Calculated properties

## Hg3I2Te2 (#5)
rev-vdW-DF2 results
energy of formation: -0.18 eV per atom

## AgGa3Pd6 (#12), no spin
PBE results
energy of formation: -0.50 eV per atom

## Bi2IInO4 (#123)
r²SCAN results
net moment: 0.00 μB per atom

## MoSeTe (#11)
r²SCAN+D4 results
energy of formation: -0.51 eV per atom